First-principles data

| Compound | Case | Functional | Remark | Result |
|---|---|---|---|---|
| interstitial H near the interface of amorphous SiO2 on β-Ga2O3(-201) | 0.1 Å into the β-Ga2O3 from interface 2, bonded to 1 O at charge +1, bonded to 1 Ga at charge -1 | HSE06 | one site in one model; a metastable level; the H stays a proton, with its electrons on the stack's own atoms; its depth differs with its charge; this method missed its lab check | ε(0/-1) above the β-Ga₂O₃ valence band maximum 2.83 eV; transition level below conduction band of β-Ga2O3 (0/-1) 1.36 eV; (0/-1) charge transition level above the VBM of amorphous SiO₂ 3.19 eV; conduction band minimum of amorphous SiO₂ minus the (0/-1) charge transition level 4.28 eV |
| an O vacancy with added 2 H near the interface of amorphous Al2O3 on β-Ga2O3(-201) | 3.1 Å into the amorphous Al2O3 from interface 1 | HISS | one site in one model; a metastable level in HSE06; its depth differs with its charge; the same calculation in HSE06 missed its lab check | ε(+3/+2) above the β-Ga₂O₃ valence band maximum 1.79 eV |